Calculated properties

formula, symmetry, system, theory, remark, result
Ni2P2Sc, P-3m1, -, vdW-DF3-opt2, "doubtful: the average over energy may be far from the value at the Fermi level itself, and can even change the other way", electronic DOS in a window of about ±0.2 eV centered on the Fermi energy 0.775 states/eV per atom
AsGePZn, R3m, at 2 GPa, DFT (PBEsol), -, electronic DOS in a window of about ±0.2 eV centered on the Fermi energy 0.078 states/eV per atom
Co2NiTi, P4/mmm, -, r2SCAN meta-GGA, doubtful, electronic DOS in a window of about ±0.2 eV centered on the Fermi energy 0.512 states/eV per atom; average Fermi velocity 3.134 10⁵ m/s; degree of spin polarisation around E_F -87.22 %; maximum site-projected spin moment 1.340 Bohr magnetons
Cu2PtTi, P4/mmm, on the lattice of HfPtCu2, BLYP, -, electronic DOS in a window of about ±0.2 eV centered on the Fermi energy 1.132 states/eV per atom; average Fermi velocity 2.773 10⁵ m/s; degree of spin polarisation around E_F 20.47 %; maximum site-projected spin moment 0.753 Bohr magnetons
PdPtTa2, Amm2, -, BEEF-vdW, -, electronic DOS in a window of about ±0.2 eV centered on the Fermi energy 1.090 states/eV per atom; average Fermi velocity 3.268 10⁵ m/s
Se2SnTa, P-6m2, -2.25% uniaxial strain along [1-100], r2SCAN+SOC, -, electronic DOS in a window of about ±0.2 eV centered on the Fermi energy 0.377 states/eV per atom; average Fermi velocity 5.396 10⁵ m/s
Al3CuNiPt, P4mm, -, AM05, -, electronic DOS in a window of about ±0.2 eV centered on the Fermi energy 0.311 states/eV per atom
Al7Cu, Fm-3m, -, rev-vdW-DF2, -, electronic DOS in a window of about ±0.2 eV centered on the Fermi energy 0.293 states/eV per atom
AgInNi2, P6_3/mmc, on the lattice of MgNi2In, r2SCAN meta-GGA, "doubtful: the average over energy may be far from the value at the Fermi level itself, and can even change the other way", electronic DOS in a window of about ±0.2 eV centered on the Fermi energy 0.617 states/eV per atom
Si4C3Ge, P-43m, at 16 GPa, DFT (PBEsol), -, electronic DOS in a window of about ±0.2 eV centered on the Fermi energy 0.160 states/eV per atom
BiNi5Te2, I4/mmm, -, rVV10, -, electronic DOS in a window of about ±0.2 eV centered on the Fermi energy 0.814 states/eV per atom; G_H 19.98 GPa; VRH Young's modulus 52.59 GPa; C11 91.85 GPa; C12 19.94 GPa; C13 35.68 GPa
AgCaInSi2, I-4m2, -, DFT (PBEsol), doubtful, electronic DOS in a window of about ±0.2 eV centered on the Fermi energy 0.438 states/eV per atom